Computed values

- amorphous InGaZnO4 (cooled at 270 K/ps), Ga atom (bonded to 4 O; 3.13 Å from the defect) at an O vacancy holding one H (charge -1; as H on metal; the missing O was bonded to 1 In, 1 Ga and 2 Zn; nearest metals Ga at 1.9 Å, Zn at 2.1 Å, In at 2.3 Å, Ga at 2.4 Å and Zn at 2.5 Å): LAK on r2SCAN geometries (remark: such values missed their lab check; a learned potential made the glass; metals trap two of the electrons, and in HSE06 such forms are almost never as stable as charge +1; the sign means little, as η is near 1) ⁷¹Ga QCC (C_Q) -19.2 MHz